Calculated properties

| Formula | Symmetry | Theory | Remark | Result |
|---|---|---|---|---|
| tetragonal Ba₂Ti₂O₅ (barium titanium oxide) | #123 | r²SCAN | - | ratio of the second-largest to the largest principal plasma energy 1; flat-surface absorptance averaged over the solar spectrum 69 %; visible light transmittance of a film 10 nm thick 78 %; negative of the ratio of the real to the imaginary part of the permittivity at 633 nm 0.00; spectral reflectance at 633 nm 13 %; reflectivity difference ΔR between polarisations at λ = 633 nm 19 points |
| orthorhombic Zr₂Se (zirconium selenide) | #58 | r²SCAN+rVV10 | - | ratio of the second-largest to the largest principal plasma energy 0.68; flat-surface absorptance averaged over the solar spectrum 45 %; visible light transmittance of a film 10 nm thick 23 %; negative of the ratio of the real to the imaginary part of the permittivity at 633 nm 0.00; spectral reflectance at 633 nm 53 %; reflectivity difference ΔR between polarisations at λ = 633 nm 5 points |
| Heusler Rh2MnSn | Fm-3m | r²SCAN | - | ratio of the second-largest to the largest principal plasma energy 1; flat-surface absorptance averaged over the solar spectrum 49 %; visible light transmittance of a film 10 nm thick 31 %; negative of the ratio of the real to the imaginary part of the permittivity at 532 nm 0.00; spectral reflectance at 532 nm 44 %; reflectivity difference ΔR between polarisations at λ = 532 nm 0 points |
| rhombohedral Ir-Pt compound Ir₃Pt | #166 | r²SCAN | - | ratio of the second-largest to the largest principal plasma energy 1; flat-surface absorptance averaged over the solar spectrum 19 %; visible light transmittance of a film 10 nm thick 11 %; negative of the ratio of the real to the imaginary part of the permittivity at 633 nm 0.75; spectral reflectance at 633 nm 76 %; reflectivity difference ΔR between polarisations at λ = 633 nm 2 points |
| CaBe2Ge2-type PrNi₂As₂ | - | r²SCAN | - | ratio of the second-largest to the largest principal plasma energy 1; flat-surface absorptance averaged over the solar spectrum 45 %; visible light transmittance of a film 10 nm thick 26 %; negative of the ratio of the real to the imaginary part of the permittivity at 633 nm 0.00; spectral reflectance at 633 nm 48 %; reflectivity difference ΔR between polarisations at λ = 633 nm 10 points |
| orthorhombic DyFe₄Si₂ (dysprosium iron silicide) | #58 | r²SCAN | - | ratio of the second-largest to the largest principal plasma energy 0.93; flat-surface absorptance averaged over the solar spectrum 42 %; visible light transmittance of a film 200 nm thick 0.00 %; negative of the ratio of the real to the imaginary part of the permittivity at 555 nm 0.03; spectral reflectance at 555 nm 50 %; reflectivity difference ΔR between polarisations at λ = 555 nm 1 points |
| trigonal Fe-Co compound Fe₇Co₂ | #164 | r²SCAN | - | ratio of the second-largest to the largest principal plasma energy 1; flat-surface absorptance averaged over the solar spectrum 38 %; visible light transmittance of a film 10 nm thick 22 %; negative of the ratio of the real to the imaginary part of the permittivity at 633 nm 0.08; spectral reflectance at 633 nm 56 %; reflectivity difference ΔR between polarisations at λ = 633 nm 1 points |
| cubic In₄BiAs₃ (indium bismuth arsenide) | #215 | r²SCAN+rVV10 | only rough, in a semimetal | ratio of the second-largest to the largest principal plasma energy 1 |
| Zr3TlS | Cmcm | r²SCAN | - | ratio of the second-largest to the largest principal plasma energy 0.65; flat-surface absorptance averaged over the solar spectrum 46 %; visible light transmittance of a film 10 nm thick 26 %; negative of the ratio of the real to the imaginary part of the permittivity at 633 nm 0.00; spectral reflectance at 633 nm 52 %; reflectivity difference ΔR between polarisations at λ = 633 nm 3 points |
| orthorhombic Tb₂GeSi | #38 | r²SCAN | - | ratio of the second-largest to the largest principal plasma energy 0.53; flat-surface absorptance averaged over the solar spectrum 53 %; visible light transmittance of a film 10 nm thick 31 %; negative of the ratio of the real to the imaginary part of the permittivity at 633 nm 0.00; spectral reflectance at 633 nm 43 %; reflectivity difference ΔR between polarisations at λ = 633 nm 8 points |
| tetragonal Y-Co-Ga compound Y₄Co₃Ga₁₆ | #123 | r²SCAN | - | ratio of the second-largest to the largest principal plasma energy 1; flat-surface absorptance averaged over the solar spectrum 41 %; visible light transmittance of a film 10 nm thick 14 %; negative of the ratio of the real to the imaginary part of the permittivity at 633 nm 0.00; spectral reflectance at 633 nm 58 %; reflectivity difference ΔR between polarisations at λ = 633 nm 5 points |
| tetragonal ZrTaSb (zirconium tantalum antimonide) | #139 | r²SCAN | - | ratio of the second-largest to the largest principal plasma energy 1; flat-surface absorptance averaged over the solar spectrum 46 %; visible light transmittance of a film 10 nm thick 22 %; negative of the ratio of the real to the imaginary part of the permittivity at 633 nm 0.00; spectral reflectance at 633 nm 55 %; reflectivity difference ΔR between polarisations at λ = 633 nm 2 points |
| NiAs-type NiBi | #194 | r²SCAN | - | ratio of the second-largest to the largest principal plasma energy 1; flat-surface absorptance averaged over the solar spectrum 32 %; visible light transmittance of a film 200 nm thick 0.00 %; negative of the ratio of the real to the imaginary part of the permittivity at 555 nm 0.20; spectral reflectance at 555 nm 52 %; reflectivity difference ΔR between polarisations at λ = 555 nm 20 points |
| orthorhombic Sc₂Te (scandium telluride) | #62 | r²SCAN+rVV10 | - | ratio of the second-largest to the largest principal plasma energy 0.53; flat-surface absorptance averaged over the solar spectrum 54 %; visible light transmittance of a film 10 nm thick 40 %; negative of the ratio of the real to the imaginary part of the permittivity at 633 nm 0.00; spectral reflectance at 633 nm 44 %; reflectivity difference ΔR between polarisations at λ = 633 nm 6 points |
| Y2AuAl | Fm-3m | r²SCAN | - | ratio of the second-largest to the largest principal plasma energy 1; flat-surface absorptance averaged over the solar spectrum 47 %; visible light transmittance of a film 200 nm thick 0.00 %; negative of the ratio of the real to the imaginary part of the permittivity at 555 nm 0.00; spectral reflectance at 555 nm 46 %; reflectivity difference ΔR between polarisations at λ = 555 nm 0 points |
| tetragonal Th₄AlGe (thorium aluminum germanide) | #97 | r²SCAN+rVV10 | - | ratio of the second-largest to the largest principal plasma energy 0.74; flat-surface absorptance averaged over the solar spectrum 30 %; visible light transmittance of a film 10 nm thick 15 %; negative of the ratio of the real to the imaginary part of the permittivity at 633 nm 0.46; spectral reflectance at 633 nm 68 %; reflectivity difference ΔR between polarisations at λ = 633 nm 8 points |